First-principles data

IrPtZnGa (Pmmm) by r²SCAN → main component Vzz of the EFG tensor at Zn -2.79 ×10²¹ V/m², Zn-site field-gradient asymmetry parameter 0.87, magnitude of CQ(Zn) 8.23 MHz, max. NQR freq. (Zn) 2.22 MHz, main component Vzz of the EFG tensor at Ga 3.58 ×10²¹ V/m², Ga-site field-gradient asymmetry parameter 0.23
monoclinic Ca2PbFeCl8 (P2/m) by r2SCAN+U+rVV10 → main component Vzz of the EFG tensor at Ca -0.67 ×10²¹ V/m², Ca-site field-gradient asymmetry parameter 0.79, magnitude of CQ(Ca) 0.666 MHz, max. NQR freq. (Ca) 0.133 MHz, main component Vzz of the EFG tensor at Pb 10.3 ×10²¹ V/m², Pb-site field-gradient asymmetry parameter 0.33